[rev-vdW-DF2] hydroxylated α-Al2O3(1-102), with 4.1 terminal OH and 4.1 bridging OH per nm², ordered monolayer of the aminosilane C14H16F17NSi (O-H* + R-SiMe2(NMe2) → O-SiMe2R* + HNMe2, R = 1H,1H,2H,2H-perfluorodecyl), 2.74 molecules per nm², 2 per cell (remark: this kind of calculation missed its lab check): ML thickness (top atom of uncoated substrate to top atom of film, leaving out H) = 12.5 Å